{"formula": "BaMg₂LaCu", "sg": "P4/mmm, no. 123", "xc": "SevenNet-l3i5 (machine-learned potential)", "K_0 [GPa]": 27}
{"formula": "CdRhBr₆", "sg": "R3̄, no. 148", "xc": "SevenNet-0 (machine-learned potential)", "K_0 [GPa]": 18}